Computed values

With HSE06, we obtain for La2PdPtGa4Al8 (I4/mmm) a calculated band gap E_g of 0.00 eV.